Calculated properties

| Compound | Symmetry | Case | Functional | Remark | (-1/-2) transition level above the valence band maximum under -2% biaxial (001) in-plane strain, for the lowest-energy orientation [eV] |
|---|---|---|---|---|---|
| zinc-blende AlAs | F-43m | vacancy of Al next to interstitial H, in its lowest form at each charge | HSE | it may have changed its form; not checked against measurements | 1.002 |